Simulation summary

| compound | system | method | remark | result |
|---|---|---|---|---|
| gaseous AlMe3(OMe2) | name: (dimethyl ether)trimethylaluminium | ωB97M-V//ωB97X-D3(BJ) | not checked against measurements | vertical ionization energy 8.93 eV; adiabatic ionization energy 7.84 eV; adiabatic electron affinity (the anion is in loosely held pieces) 0.58 eV |
| H-terminated Si0.5Ge0.5(100)-(2×1) with one H per dimer atom | etch step (*Si)GeH3 → *SiH + GeH2(g) (GeH2 leaving; once the site has reacted with 2 H2), at the Ge that starts bonded to H at 1.53, H at 1.53, H at 1.54 and Si at 2.39 Å, whose 1.53 Å bond breaks, whose 2.39 Å bond breaks, 1.22 nm² cell | HSE06-D3(BJ)//r2SCAN+rVV10 | r2SCAN+rVV10 missed its lab check on desorption; may include the relief of strain in an etched pit; one random arrangement of the alloy | reaction energy (to the separated products) 2.17 eV |
| bond-breaking step HCOOH* → HCOO* + H* on fluorine-precovered molybdenum (110), 7.1 F nm⁻² | 1.12 nm² cell | harmonic transition-state theory on r2SCAN+rVV10//rev-vdW-DF2 | the same calculation in rev-vdW-DF2 missed its lab check on clean surfaces' barriers; the layer rearranges into a higher form than its reference, and a lower one may exist; further bonds break past the saddle | log10 of the forward rate constant in s⁻¹ (200 °C) 7.8; log10 of the forward rate constant in s⁻¹ (300 °C) 8.8; log10 of the forward rate constant in s⁻¹ (400 °C) 9.5; log10 of the backward rate constant in s⁻¹ (300 °C, per site at unit coverages) 0.1 |
| amorphous In-Ga-O with In:Ga = 1:2 | In atom (bonded to 5 O; 3.50 Å from the defect) at an O vacancy holding two H (charge +2; as one H on metal and a hydroxyl; the missing O was bonded to 1 In and 2 Ga; nearest metals Ga at 1.8 Å, In at 2.1 Å, Ga at 2.2 Å, In at 3.3 Å and Ga at 3.6 Å) | r2SCAN | such values missed their lab check, which had only other elements; a learned potential made the glass; the structure isn't a minimum in HSE06 | quadrupole coupling C_Q of ¹¹⁵In -158 MHz; field-gradient asymmetry η 0.89 |
| gaseous AlCl3(NCMe) | name: (acetonitrile)trichloroaluminium | binary-encounter-Bethe (BEB) theory on Hartree-Fock orbitals with an ωB97M-V threshold | not checked against measurements | peak total electron-impact ionization cross section 17.6 Å²; electron energy at the peak of the ionization cross section 71 eV |
| cubic (zinc blende) GaN with 12.5 cation% substitutional Ca and compensating N vacancies (4.17% of N sites) | stress-free, one quasi-random Ga42Ca6N46 cell | r2SCAN+rVV10 | - | volume per cation site 23.96 Å³ |
| α-cristobalite SiO2(101) with 4.9 Si-H per nm² | etch step (*O)3SiH + HCl(g) → (*O)3SiCl + H2(g) (HCl replacing H), 1.63 nm² cell | HSE06-D3(BJ)//r2SCAN+rVV10 | not checked against measurements | adsorption energy before reaction (negative if bound) -0.26 eV; reaction energy (from the separated reactants to the separated products) -0.90 eV; reaction energy (from the separated reactants to the adsorbed products, before desorption) -0.98 eV; desorption energy of the gaseous product 0.08 eV |
| dissociative electron ionisation of an isolated Si(CF3)Cl2 molecule giving neutral Si(CF3)Cl, Cl⁺ and 2 outgoing electrons | - | B2GP-PLYP-D3(BJ)//ωB97X-D3(BJ) | not checked against measurements | thermochemical threshold energy at 0 K 16.12 eV |